Q: What does HSE06 at r2SCAN's lattice give for As on Ga's site next to B on Ga's site in zinc-blende GaAs [F-43m] (charge +2, Cs symmetry)?
A: The average distance between the defect B and its 4 neighbouring As atoms in a supercell of 64 lattice sites sampled at a single k-point is 2.167 Å.